| formula | space group | theory | result |
|---|---|---|---|
| K3VO(CO3)(O2)2 | Cm | DFT-r2SCAN | 11 component of the elastic stiffness tensor in Voigt notation 42.5 GPa; 12 component of the elastic stiffness tensor in Voigt notation 18.4 GPa; 13 component of the elastic stiffness tensor in Voigt notation 22.8 GPa; 22 component of the elastic stiffness tensor in Voigt notation 58.2 GPa; 23 component of the elastic stiffness tensor in Voigt notation 26.3 GPa; 33 component of the elastic stiffness tensor in Voigt notation 57.5 GPa |
| La4AuSeS2 | P2/m | r2SCAN+rVV10 | reflection dip wavelength λ$_{dip}$ 460 nm; R at the reflectance dip 16 % |
| Mn$_2$TeSe$_3$ | Pm | r2SCAN+rVV10 | Mn 3d partial density of states at the Fermi level per eV per Mn atom 0.21; Te 5s partial density of states at the Fermi level per eV per Te atom 0.012; Te 5p partial density of states at the Fermi level per eV per Te atom 0.40; Se 4p partial density of states at the Fermi level per eV per Se atom 0.37 |
| RbNa2CrH6 | Pnnm | r2SCAN shifted to the HSE06 gap | refractive index in the long-wavelength limit 1.75; high-frequency dielectric constant 3.07; refractive index n (λ = 589 nm) 1.80; long-wavelength birefringence 0.006; 589 nm birefringence 0.006; V-number 21 |
| EuKO$_2$ | P6$_3$/mmc | DFT-r2SCAN | average electron effective mass 8.90 m0 |
| K2Sn3I8 | C2/m | r2SCAN+rVV10 | ΔH$_f$ -0.86 eV per atom |
| Fe$_2$O$_5$Te | P2$_1$/c | r2SCAN+U | 46 component of the elastic stiffness tensor in Voigt notation 0.5 GPa |
| AgK$_2$RbO | P4/mmm | r2SCAN+rVV10 | average electron effective mass 0.39 m0 |